Computed values

Q: What does PBEsol at r2SCAN's lattice give for Cl on C's site next to Mg on Si's site in 4H-SiC (P63mc) (4H polytype, charge -1, C1 symmetry)?
A: The average distance between the defect Mg atom and 3 neighboring C atoms is 2.024 Å.